Calculated properties

According to DFT-r2SCAN, Zr<sub>2</sub>Pt<sub>2</sub>AlSb [I-42d] has a zz component of the Zr electric-field-gradient tensor in its principal axis system of -4.17 ×10²¹ V/m², an EFG asymmetry (Zr) of 0.93, a magnitude of the Zr quadrupole coupling constant of 17.8 MHz, a highest NQR transition frequency for Zr of 4.76 MHz, a zz component of the Al electric-field-gradient tensor in its principal axis system of -0.093 ×10²¹ V/m² and an EFG asymmetry (Al) of 0.00.
At the DFT-r2SCAN level, Rb<sub>2</sub>TlInO<sub>4</sub> [P2/m] shows an average QTAIM atomic volume of Rb of 21.8 Å³, an average QTAIM atomic volume of Tl of 16.4 Å³, an average QTAIM atomic volume of In of 12.6 Å³ and an average QTAIM atomic volume of O of 14.2 Å³.
At the DFT-r2SCAN level, Sr<sub>3</sub>Pd<sub>4</sub>Al<sub>7</sub> [C2/m] shows an interband imaginary permittivity ε″ at 0.5 eV of 98, an interband imaginary permittivity ε″ at 0.75 eV of 52, an interband imaginary permittivity ε″ at 1 eV of 30, an interband imaginary permittivity ε″ at 1.25 eV of 23, an interband imaginary permittivity ε″ at 1.5 eV of 16 and an interband imaginary permittivity ε″ at 2 eV of 11.
According to r2SCAN+U, MnFe<sub>5</sub>(PO<sub>4</sub>)<sub>6</sub> [P1] has an electron DOS effective mass of 20 m_e, an effective density of states in the conduction band at 300 K of 2.2e+21 cm^-3, an energy separation to the next conduction band of the same spin of 0.00 eV, an E<sub>CBM</sub>(opposite spin) − E<sub>CBM</sub> of 0.05 eV, a hole effective mass of 16 m_e and a m*<sub>DOS</sub>,h of 5.2 m_e.
According to r2SCAN+rVV10, BaLa2CuS4 [Cmcm] has a hyperbolic window width of 0.55 eV and an average interband ε₂ between 800 and 2500 nm of 5.2.
According to r2SCAN+rVV10, the 119Sn Mössbauer effect in In<sub>3</sub>SnI<sub>5</sub> [C2/c] has a Sn Mössbauer isomer shift with respect to CaSnO<sub>3</sub> or SnO<sub>2</sub> of 3.90 mm/s, a quadrupolar splitting for Sn of 0.16 mm/s, a zz component of the Sn electric-field-gradient tensor in its principal axis system of -1.74 ×10²¹ V/m² and an EFG asymmetry (Sn) of 0.81.
According to DFT-r2SCAN, ScTi<sub>2</sub>Ga<sub>4</sub> [I4/mmm] has an average QTAIM atomic volume of Sc of 12.2 Å³, an average QTAIM atomic volume of Ti of 11.8 Å³ and an average QTAIM atomic volume of Ga of 20.5 Å³.
At the r2SCAN + spin-orbit coupling level, C<sub>17</sub>H<sub>11</sub>IN<sub>6</sub> [Cc] shows a spin-splitting energy ΔE (VB) of 21 meV, a valence-band spin-splitting coefficient α of 0.08 eV Å and a magnitude of the conduction-band spin splitting of 0.00 meV.
According to DFT-r2SCAN, AgZrTeO6 [C2/c] has an average Bader charge of Ag of 1.12 e, an average Bader charge of Zr of 2.68 e, an average Bader charge of Te of 3.43 e and an average Bader charge of O of -1.21 e.
At the DFT-r2SCAN level, Ni<sub>2</sub>Sn<sub>3</sub> [R-3c] shows a DOS(E<sub>F</sub>) (with SOC) of 0.53 per eV per atom.
According to DFT-r2SCAN, Cu<sub>4</sub>I<sub>2</sub>BrCl [I-42m] has a d<sub>NN</sub>(Cu–Cl) of 2.36 angstrom, a d<sub>NN</sub>(Cu–Br) of 2.50 angstrom and a d<sub>NN</sub>(Cu–I) of 2.58 angstrom.
At the r2SCAN+rVV10 level, CaNi [R-3m] shows an interband imaginary permittivity ε″ at 0.5 eV of 15, an interband imaginary permittivity ε″ at 0.75 eV of 36, an interband imaginary permittivity ε″ at 1 eV of 23, an interband imaginary permittivity ε″ at 1.25 eV of 15, an interband imaginary permittivity ε″ at 1.5 eV of 13 and an interband imaginary permittivity ε″ at 2 eV of 11.
At the r2SCAN+rVV10 level, Ba<sub>4</sub>SbSe<sub>2</sub>Br [I4/mmm] shows a d<sub>NN</sub>(Ba–Sb) of 3.33 angstrom, a d<sub>NN</sub>(Ba–Br) of 3.37 angstrom and a d<sub>NN</sub>(Ba–Se) of 3.37 angstrom.
At the DFT-r2SCAN level, CaLa<sub>5</sub>Au<sub>6</sub> [Immm] shows an interband imaginary permittivity ε″ at 3 eV of 3.6 and an interband imaginary permittivity ε″ at 5 eV of 8.8.
At the DFT-r2SCAN level, Ba2SnGe3 [Fmmm] shows an average QTAIM atomic volume of Ba of 29.4 Å³, an average QTAIM atomic volume of Sn of 35.9 Å³ and an average QTAIM atomic volume of Ge of 30.0 Å³.
At the r2SCAN+rVV10 level, CsErSnI<sub>6</sub> [P312] shows a hole effective mass m<sub>h</sub>* in the (001) plane of 4.0 m_e and a m<sub>h</sub>* along c of 6.2 m_e.